Task: estimate the r2SCAN+rVV10 result for the reaction N-TiCl3* + NH2 → N-TiCl2(NH2)* + Cl (ligand's substitution by a radical; following N-H* + TiCl4 → N-TiCl3* + HCl; the grafted Ti is bonded to one N and two NH of the surface) on TiN(111) where the next N layer is entirely NH (in-plane supercell area 0.93 nm²).
Answer: new Ti-N bond length in the product 1.92 angstrom